Calculated properties

## Ga2GeSe in I-42d, (101) surface, ending in half a plane of Ga over Ge, from the bulk band edges
r²SCAN results
electron affinity χ: 4.0 eV